First-principles data

Formula & System & Method & Remark & Result \\
\hline
Cl-covered Pd(100) at a coverage of 13.2 Cl atoms/nm², starting from the clean surface & 1.21 nm² cell & r2SCAN+rVV10 & a rebuilt layer, which a real surface needn't reach; from a provisional projection; its electronic state is in doubt; r2SCAN+rVV10's magnetism here may be an artefact & ICOHP averaged over the bonds from added Cl to its Pd neighbours (2 bonded, one or more over 0.6 Å higher than the Cl) -2.23 eV; average ICOBI(Cl–Pd) (added Cl bound to 2 Pd, one or more of which sit over 0.6 Å above it) 0.35 \\
zinc-blende gallium monoarsenide & nearest-neighbor N(As)–O(As) pair, charge 0, spin 1/2, about Cs symmetry, nucleus: As with 4 Ga at 2.44 to 2.55 Å, 2.55 Å from the atom with the most spin, mean of 2 alike & r2SCAN on HSE06 geometries & this charge is never the stable one; the isotropic part lacks core polarization; in a test radical the isotropic part was over 25% off the all-electron value & isotropic hyperfine coupling to arsenic-75 157 MHz; axial hyperfine interaction parameter b for ⁷⁵As (where A∥ = a + 2b) 22.9 MHz \\
low-density non-crystalline InGaZnO₄ (mass density 5.24 g/cm³) & Ga atom (bonded to 4 O; 3.36 Å from the defect) at an O vacancy with one H 2.5 Å away (charge -1; as H on metal; the missing O was bonded to 1 In and 2 Zn; the metals nearest to the vacant site are Zn at 1.2 Å, In at 1.9 Å, Zn at 2.8 Å, Ga at 3.1 Å and Ga at 3.4 Å) & DFT-r2SCAN & not checked against measurements; a learned potential made the glass; metals trap two of the electrons, and in HSE06 such forms are almost never as stable as charge +1; without the cell's charged background, about 0.2 eV higher per unit of positive charge; with the core hole its sign may differ & Ga 1s binding energy shift in the initial-state approximation, relative to the Ga mean in the pristine film -0.15 eV; initial-state ΔBE(Ga 1s) vs. the same atom without the defect 0.20 eV \\
amorphous In-Ga-Zn oxide (In:Ga:Zn = 1:3:6) & O atom (bonded to 4 Zn; 2.94 Å from the defect) at interstitial H (charge -1; as H on metal; nearest metals Zn at 1.7 Å, Zn at 1.7 Å, Ga at 2.9 Å, Zn at 3.1 Å and Ga at 3.4 Å) & DFT-r2SCAN & such values missed their lab check; a learned potential made the glass; usually not the lowest form at this charge & ¹⁷O quadrupolar coupling constant C_Q -2.13 MHz; quadrupolar asymmetry parameter ηQ 0.43 \\